When HfTaNbWC4 [Cm] (uniaxial [001] strain of -1%) is calculated with r2SCAN, the lattice constant a is 10.52 Å, the unit-cell parameter b is 3.171 Å, the unit-cell parameter c is 5.431 Å, the mass density is 12.72 g/cc, the mean distance to the closest neighbouring atom is 2.204 Å and the shortest Ta–neighbor distance in the first coordination shell is 2.201 Å.

When Nb2FeIr3 [Cmmm] is calculated with TM, the D(E) averaged from about 0.2 eV below to about 0.2 eV above EF is 0.546 states/eV per atom, the spin polarization around the Fermi energy is -20.52 % and the largest atomic spin magnetic moment is 1.717 μ_B.

We ran r2SCAN on TiV2NiSi2 [R-3m] and found that its atomic volume is 16 A^3/atom.

When Ba3PbW2O6F8 [P1] is calculated with LDA (remark: doubtful), the effective mass of electrons is 2.05 m0.

When MnSbS2Br [C2/m] (-2% equibiaxial strain in (001)) is calculated with MACE-MPA-0 (machine-learned potential), the ΔE vs. the undeformed cell is 4.219 meV per atom and the mean in-plane normal stress in the tension-positive convention is -1.422 GPa.

When Mg6Si2NF [Fm-3m] (-1.6% biaxial strain in the (111) plane) is calculated with r2SCAN, the lattice constant a is 8.458 Å, the mass density is 2.581 g/cc, the mean distance to the closest neighbouring atom is 2.243 Å, the shortest Si–neighbor distance in the first coordination shell is 2.966 Å, the distance from silicon to the furthest atom in its first coordination sphere is 3.019 Å and the strain perpendicular to the (111) plane is 0.896 %.

We ran TASK on NbRu5CoAl5 [I-4m2] (pressure: 12 GPa) and found that its D(E) averaged from about 0.4 eV below to about 0.4 eV above EF is 0.460 states/eV per atom.

When Ti5Co4Al [P4/mmm] is calculated with LDA (remark: doubtful: it relaxed to a cell whose proportions differ from the given one's by over 8%), the lowest ω_opt(Γ) (< 0 if imaginary) is 55.27 cm^-1.